Computed values

Formula	Symmetry	Case	Theory	Remark	Result
NiB	I41/amd	(110) surface, 4.1 Å film	HSEsol	doubtful: it includes the strain energy of another functional's geometry	surface energy per unit area 1.95 J/m^2
Zn3SSe2	I-4m2	(100) surface, 3.9 Å film	HISS+SOC	-	computed electronic band gap 3.87 eV
trigonal CsYMnBr6(11-20) surface	P312, No. 149	10.5 Å thick layer	r²SCAN+rVV10	-	surface energy per unit area 0.27 J/m^2
rhombohedral PtPd3Cu3	R-3, No. 148	-	EAM (force field)	-	C44 41.95 GPa; Voigt-Reuss-Hill Poisson ratio ν_VRH 0.356; speed of sound (longitudinal, polycrystalline) 4.153 km s⁻¹; isotropic aggregate VS 1.965 km s⁻¹; ΘD (elastic) 277.1 K
cubic Nb3Al2C	P4_132, No. 213	Al-site Zn, 1-in-8 replacement	r2SCAN	-	cell length a 7.089 angstrom; average distance from the impurity site to the 12 nearest atoms 2.873 angstrom; ΔV_atom/V_atom -0.254 %
CoPt4	-	(10-11) surface slab, thickness ≈ 7 Å, indexed as {733} in the underlying cubic cell	HSE06	-	computed electronic band gap 0.00 eV
hexagonal Ni2Ge	P6_3/mmc, No. 194	Ge-site Mg, 1-in-12 replacement	r²SCAN+rVV10	-	D(E) averaged from about 0.4 eV below to about 0.4 eV above EF 0.555 states/eV per atom
monoclinic KInP	C2/m, No. 12	neutral Li at an interstitial site, 36-atom cell, μi = μi(pure element)	SevenNet-l3i5 (machine-learned potential)	-	E_form 0.27 eV
tetragonal Zr4IrGa	I422, No. 97	-	WC	doubtful: it includes the strain energy of another functional's geometry	formation energy -0.55 eV per atom
Ag8In2Sn	C2/m	(001) surface, 12.7 Å film	r2SCAN	-	surface energy per unit area 0.91 J/m^2
trigonal Ti2NbAl3	P-3m1, No. 164	-	optB88-vdW	-	computed electronic band gap 0.00 eV
TiCu8	I4/mmm	-	EAM (force field)	-	atomic volume 12.4 Å3/atom
AgNCO	R-3	Cd substituting for Ag, 8.33% Cd	HSE06	-	lattice parameter c 5.794 angstrom; average distance from the impurity site to the 2 nearest atoms 2.473 angstrom; ΔV_atom/V_atom 2.024 %
orthorhombic MgLaNO	Pca2_1, No. 29	-	HSE06	-	computed electronic band gap 2.54 eV
Co2PdAl3	P4/mmm	(110) surface, 7.9 Å film	r2SCAN	-	magnetization M 0.24 Bohr magnetons per atom
orthorhombic Sr3Au6Zn3AlGa2	F222, No. 22	-	MGGAC	-	D(E) averaged from about 0.4 eV below to about 0.4 eV above EF 0.443 states/eV per atom